DFT results

Compound	Space group	Case	Method	Calculated band gap [eV]
InGaS2	P-6m2	-2.25% uniaxial strain along [1-100]	vdW-DF-cx	1.16
Na2Bi2S3Te	Cm	+0.8% uniaxial strain along [100]	PBEsol+D3	1.12